- hydroxylated hexagonal La2O3(0001), with 10.0 OH per nm², surface O atom (bonded to 2 La, and to Ti of the adsorbate; 0.1 Å below the adsorbate-free surface's top heavy atom) beside the adsorbed product of the step O-Ti(NMe2)3* + H2O → O-Ti(NMe2)2(OH)* + HNMe2 (earlier: Ti(NMe2)4 binds at O-H and loses NMe2 as HNMe2), coverage 0.83 per nm²: r2SCAN ΔSCF on r2SCAN+rVV10 geometries (remark: its lab check passed, but had no case like this; one of several forms of this termination; the surface is metastable, as it has a lower form; the substrate's O line converged slowly; the product may have lower forms; a little less sure, as it converged slowly) O 1s binding energy shift relative to the substrate peak 1.03 eV, final-state (screening) contribution to the O 1s binding energy shift from the substrate line 0.20 eV
- gold dialuminide (AuAl<sub>2</sub>) in Fm-3m, No. 225, unsupported (110) film with a thickness of 1.49 nm, made, thickness of 7 atomic planes: PBEsol on rescaled r2SCAN geometries (remark: this method missed its lab check on elements' work functions) electron work function 4.64 eV
- zircon (ZrSiO<sub>4</sub>), Al-H pair (Al<sub>Si</sub>–H<sub>i</sub>), most favourable atomic arrangement for each defect charge: r2SCAN (remark: not checked against measurements) algebraically smallest eigenvalue of P<sub>ij</sub>, the elastic dipole tensor, in the 0 charge state (positive if the crystal expands) 3.8 eV, second-largest principal component of the elastic dipole tensor for charge state 0 (positive if the defect expands the lattice) 9.3 eV, P<sub>1</sub> in the 0 charge state (elastic dipole principal values ordered P<sub>1</sub> ≥ P<sub>2</sub> ≥ P<sub>3</sub>, positive for dilatation of the crystal) 12.4 eV
- initially bare Si(100), with buckled dimers (p(2×2)), then modified (added Cl: 10.2 per nm²), recoil ejection of Si from the surface, kick along the outward normal to the Si atom and not to its ligands, which has 1 Si-Si and 3 Si-Cl bonds to the surface or its ligands and lies 1.03 Å below the highest atom, 1.18 nm² cell at 0 K, one trajectory after a recoil of 4.316 eV: r2SCAN molecular dynamics potential energy change at 50.89 fs 3.37 eV
- α-quartz silicon(IV) oxide, F-H pair (F<sub>O</sub>–H<sub>i</sub>), total magnetic moment 0 μB for q = +2 and 1 μB for q = +1, metastable configuration at q = +1: HSE06 (remark: one charge is never the lowest (negative U); the pair isn't bound at some charges; the carrier changes its orbital on the way; one vibration describes it poorly; from an extrapolated curve; such barriers missed their lab check, and real ones can be far lower) classical e⁻ capture barrier (CCD curve crossing, q<sub>initial</sub> = +2) 0.01 eV, Marcus barrier for electron capture in charge state +2 0.00 eV, classical h⁺ capture barrier (CCD curve crossing, q<sub>initial</sub> = +1) 0.05 eV, ΔE<sub>b</sub> for h⁺ capture (Marcus), initial charge state +1 0.25 eV
- Al(CH<sub>3</sub>)<sub>2</sub>Cl* ⟶ Al(CH<sub>3</sub>)Cl* + CH<sub>3</sub>* on Al/Sc-terminated Al<sub>3</sub>Sc(111) with a N(CH<sub>3</sub>)<sub>2</sub> areal density of 4.3 per nm², cell cross-section 1.16 nm^2: harmonic transition-state theory on rev-vdW-DF2 (remark: this method missed its lab check on clean surfaces' barriers; the surface itself rearranges; the layer rearranges into a higher form than its reference, and a lower one may exist; an adsorbed state may be short-lived; the saddle has no imaginary mode on a rigid slab; may be too fast, as any rise to the separated fragments isn't counted) log10 of the forward rate coefficient in s⁻¹ at 200 °C -10.9, log10 of the forward rate coefficient in s⁻¹ at 300 °C -7.0, log10 of the forward rate coefficient in s⁻¹ at 400 °C -4.2
- titanium trialuminide (TiAl<sub>3</sub>) in I4/mmm, No. 139, Y at the Al position (Y<sub>Al</sub>), most favorable crystallographically distinct site, rich conditions limited only by the pure elements or spontaneous vacancies, no other intermetallics or compounds included: r2SCAN (remark: not checked against measurements) solution energy of Y under Ti-rich conditions, relative to bulk Y 0.91 eV, solution energy of Y under Al-rich conditions, relative to bulk Y 1.49 eV
- wurtzite aluminium nitride in P6<sub>3</sub>mc, No. 186, Mn at the Al position (Mn<sub>Al</sub>), charge 0, spin 2, about C3v symmetry, nucleus: Mn with 4 N at 1.91 to 1.99 Å, part of the defect and with the most spin: r2SCAN on HSE06 geometries integrated spin magnetization in the atom's Voronoi volume 3.664 electrons